Simulation summary

formula  space group  case  theory  longest Ra bond length in the first coordination shell [Å]  average Poisson strain [%]
RaSr2PdO5  Immm  +1.6% uniaxial strain along [010]  DFT-r2SCAN  3.065  -0.322